Computed values

SrPdCuGe2 [I-4m2, #119], (100) surface plane, slab thickness = 6.5 Å | r²SCAN | work function Φ: 3.7 eV
VNi3 [Pmmn, #59] | r2SCAN+rVV10 | heat of formation: -0.2 eV per atom